Computed values

When a (0001) thin film of NbNi3 (t ≈ 13 Å, outermost Nb atoms replaced with Ti) is calculated with r2SCAN, the work function Φ is 4.82 eV.